First-principles data

Q: What does PBE+U give for monoclinic PdMn3O7 (space group P2_1/m, No. 11)?
A: The magnetic moment is 0.8 μB/atom.

Q: What does PBEsol give for orthorhombic iron monoboride (space group Pnma, No. 62) (ε_[010] = -2.4%, uniaxial)?
A: The magnetic moment is 0.6 μB/atom.
When unstrained FeB (FeB type, Pnma) is measured, the saturation moment per atom is 0.56 μB (bulk magnetic measurements).

Q: What does PBE+U give for cubic Cr7CdO12 (space group Im-3, No. 204)?
A: The magnetic moment is 1.0 μB/atom.

Task: estimate the PBEsol result for Ni (space group Fm-3m).
Answer: magnetic moment 0.6 μB/atom
Experiment gives Ni (Fm-3m) a saturation moment per atom of 0.6 μB (bulk value).

Q: What does PBEsol give for rhombohedral BiFeO3 (space group R3c) (remark: not the ground state)?
A: The magnetic moment is 0.6 μB/atom.
Experiment gives BiFeO3 (perovskite) a saturation moment per atom of 0.01 μB (in a saturating field, 5 K, weak ferromagnetism of canted antiferromagnet, epitaxial film, SQUID magnetometry).

Task: estimate the r²SCAN result for cubic K2AgNiF6 (space group Fm-3m, No. 225).
Answer: magnetic moment 0.1 μB/atom

Q: What does PBE give for trigonal VSnSe4 (space group P-3m1, No. 164)?
A: The magnetic moment is 0.2 μB/atom.

Task: estimate the r²SCAN result for Ag2Ti7Mn2O19 (space group C2/m).
Answer: magnetic moment 0.2 μB/atom

Task: estimate the r²SCAN result for MgZnCrO4 (space group P4322).
Answer: magnetic moment 0.3 μB/atom

Q: What does SCAN give for tetragonal MnFePd3Ni3 (space group P-4m2, No. 115) (ε_[110] = +1%, uniaxial)?
A: The magnetic moment is 1.3 μB/atom.

Task: estimate the r²SCAN result for monoclinic Cu2MnGeO4 (space group Pc, No. 7).
Answer: magnetic moment 0.0 μB/atom

Q: What does PBE+U give for orthorhombic Na2CrO3 (space group Fddd, No. 70)?
A: The magnetic moment is 0.0 μB/atom.